DFT results

r²SCAN predicts that CsRbCl2 (P4/mmm, no. 123) has a lattice constant a of 4.036 Å, a lattice constant c of 8.094 Å, a density of 3.643 g/cm³ and a mean distance to the nearest neighbour of 3.472 Å. PBEsol gives PrInSe2 (Amm2) a lattice constant a of 4.369 Å, a lattice constant b of 4.027 Å, a lattice constant c of 11.13 Å, a density of 7.018 g/cm³ and a mean distance to the nearest neighbour of 2.818 Å. r²SCAN predicts that Zr3Te2Se (R32, no. 155) has a lattice constant a of 6.472 Å, a lattice constant c of 11.38 Å, a density of 7.336 g/cm³ and a mean distance to the nearest neighbour of 2.854 Å. HSE06 predicts that PbRuTeO6 (P312, no. 149) has a lattice constant a of 5.234 Å, a lattice constant c of 5.417 Å, a density of 6.873 g/cm³, a mean distance to the nearest neighbour of 2.010 Å, a shortest distance from Pb to its first shell of neighbours of 2.576 Å and a longest distance from Pb to its first shell of neighbours of 2.576 Å.